Task: estimate the HSE03+SOC result for Ta2GeSi3 (space group C2).
Answer: density of states within about 0.2 eV of the Fermi level 0.217 states/eV per atom

Task: estimate the optB86b-vdW result for Nb₂TiYGe₂ (space group P4mm).
Answer: density of states within about 0.2 eV of the Fermi level 0.842 states/eV per atom

Task: estimate the r²SCAN+SOC result for Lu₃C₂ (space group P3̄m1).
Answer: density of states within about 0.2 eV of the Fermi level 0.399 states/eV per atom

Q: What does r²SCAN+rVV10 give for 1T-TiS₂ (+3.6% shear strain between [1-100] and [11-20])?
A: The density of states within about 0.2 eV of the Fermi level is 0.077 states/eV per atom, the energy relative to the unstrained cell is 4.822 meV/atom and the shear stress is 2.212 GPa.

Task: estimate the DFT (r2SCAN) result for Y₂B₃C (space group Imm2).
Answer: density of states within about 0.2 eV of the Fermi level 0.222 states/eV per atom

Task: estimate the r²SCAN+D3(BJ) result for V₃Se₂ (space group I4/mmm) (on the lattice of V3Te2).
Answer: density of states within about 0.2 eV of the Fermi level 0.702 states/eV per atom

Q: What does DFT (PBEsol) give for W2RuN (space group P-6m2)?
A: The density of states within about 0.2 eV of the Fermi level is 0.507 states/eV per atom, the mean Fermi velocity is 4.037 10⁵ m/s, the shear modulus (Hill average) is 170.2 GPa, the Young's modulus (Hill average) is 440.8 GPa, the elastic constant C11 is 544.7 GPa and the elastic constant C12 is 261.4 GPa.

Task: estimate the r²SCAN+SOC result for In₃Ir₂ (space group P3̄m1).
Answer: density of states within about 0.2 eV of the Fermi level 0.584 states/eV per atom

Q: What does DFT-LDA give for cubic SnRuMn₂ (space group F4̄3m) (-1.5% biaxial strain in the (111) plane, other dimensions held)?
A: The density of states within about 0.2 eV of the Fermi level is 1.888 states/eV per atom, the mean Fermi velocity is 1.263 10⁵ m/s, the spin polarisation near the Fermi level is -7.78 % and the largest spin moment on one atom is 2.845 μB.

Q: What does PBEsol+SOC give for FeP₂ (space group I4/mcm)?
A: The density of states within about 0.2 eV of the Fermi level is 0.478 states/eV per atom.

Task: estimate the HSE12s result for ZrWS₂Se₂ (space group P3m1) (+1.6% biaxial strain in the (0001) plane).
Answer: density of states within about 0.2 eV of the Fermi level 0.227 states/eV per atom

Q: What does DFT (PBEsol) give for Ta₃Mo (space group Immm) (at 8 GPa)?
A: The density of states within about 0.2 eV of the Fermi level is 0.893 states/eV per atom and the mean Fermi velocity is 5.023 10⁵ m/s.

Q: What does rVV10 give for SnSe (space group P3m1) (-1.2% biaxial strain in the (0001) plane) (remark: doubtful: it relaxed to a cell whose proportions differ from the given one's by over 8%)?
A: The density of states within about 0.2 eV of the Fermi level is 0.088 states/eV per atom, the energy relative to the unstrained cell is 1.340 meV/atom and the mean in-plane stress, positive in tension is -0.582 GPa.

Task: estimate the MS-PBEl result for Al₅CuW₄ (space group P4/mmm).
Answer: density of states within about 0.2 eV of the Fermi level 0.602 states/eV per atom

Task: estimate the vdW-DF3-opt1 result for Ag₂MgSbS₄ (space group I4̄2m).
Answer: density of states within about 0.2 eV of the Fermi level 0.382 states/eV per atom

Task: estimate the DFT-LDA result for MoN (space group P6̄2m).
Answer: density of states within about 0.2 eV of the Fermi level 0.842 states/eV per atom

Q: What does HISS give for NbTaZr₂Ge₂ (space group Immm) (-3% biaxial strain in the (001) plane)?
A: The density of states within about 0.2 eV of the Fermi level is 0.305 states/eV per atom, the energy relative to the unstrained cell is 40.02 meV/atom and the mean in-plane stress, positive in tension is -12.24 GPa.

Q: What does DFT-LDA give for AlBNP (space group Pmm2) (-2% biaxial strain in the (010) plane)?
A: The density of states within about 0.2 eV of the Fermi level is 0.166 states/eV per atom, the mean Fermi velocity is 8.545 10⁵ m/s and the mean in-plane stress, positive in tension is -3.595 GPa.

Task: estimate the DFT (r2SCAN) result for Cu2PS4 (space group I-42m) (-1.2% biaxial strain in the (001) plane).
Answer: density of states within about 0.2 eV of the Fermi level 0.939 states/eV per atom, energy relative to the unstrained cell 0.172 meV/atom and mean in-plane stress, positive in tension -0.148 GPa

Task: estimate the DFT-LDA result for AlB₂ (space group P6/mmm) (+0.5% uniaxial strain along [0001]).
Answer: density of states within about 0.2 eV of the Fermi level 0.123 states/eV per atom, energy relative to the unstrained cell 0.319 meV/atom and uniaxial stress, positive in tension 2.423 GPa

Task: estimate the hybrid DFT (HSE06) result for CuCdOS (space group P4/nmm) (+1.5% biaxial strain in the (100) plane).
Answer: density of states within about 0.2 eV of the Fermi level 0.160 states/eV per atom, energy relative to the unstrained cell 1.838 meV/atom and mean in-plane stress, positive in tension 1.130 GPa

Q: What does DFT (PBEsol) give for V8Au (space group I4/mmm) (+2% biaxial strain in the (001) plane)?
A: The density of states within about 0.2 eV of the Fermi level is 1.026 states/eV per atom, the energy relative to the unstrained cell is 9.515 meV/atom and the mean in-plane stress, positive in tension is 5.703 GPa.

Q: What does hybrid DFT (HSE06) give for Zr₂BaNaO₆ (space group P4/mmm) (on the lattice of NaBaNb2O6)?
A: The density of states within about 0.2 eV of the Fermi level is 0.402 states/eV per atom.

Task: estimate the DFT-LDA result for NiPdGe₂Si₂ (space group R3̄m) (on the lattice of CoNiGe2Si2).
Answer: density of states within about 0.2 eV of the Fermi level 0.322 states/eV per atom